Compound  Symmetry  System  Theory  Average interatomic distance between the defect's B nearest to C and its 3 neighbouring C atoms [angstrom]  Average interatomic distance between the defect's B nearest to Si and its 3 neighbouring Si atoms [angstrom]
3C-silicon carbide  F-43m, no. 216  (B<sub>Si</sub> + B<sub>C</sub>) complex, 3C, q = -1, C_3v  RPBE at r²SCAN's lattice  1.697  1.936